Simulation summary

Compound; Case; Method; Effective coordination number of Ga; Mean interatomic distance from Ga to its bonded neighbors [angstrom]; Effective coordination number of Nb; Mean interatomic distance from Nb to its bonded neighbors [angstrom]; Effective coordination number of Li; Mean interatomic distance from Li to its bonded neighbors [angstrom]
GaN in the NaCl (B1) structure containing 12.5% lithium and 12.5% niobium on the metal sites; stress-free, one quasi-random Ga36Li6Nb6N48 cell; r2SCAN+rVV10; 5.7; 2.097; 5.2; 2.066; 5.8; 2.211